Computed values

| Compound | Symmetry | Functional | E$_{f}$ [eV atom⁻¹] |
|---|---|---|---|
| CuLuSSe | I4$_{1}$md, tetragonal | PET-MAD-S 1.6 (machine-learned potential) | -1.3 |
| tantalum germanide (Ta$_{5}$Ge$_{3}$) | P6$_{3}$/mcm, hexagonal | r²SCAN | -0.3 |
| Sn$_{3}$S$_{2}$Se | Immm, orthorhombic | MACE-MPA-0 (machine-learned potential) | -0.4 |
| Pb$_{2}$F$_{3}$Cl | R3m, rhombohedral | GGA-PBE | -2.1 |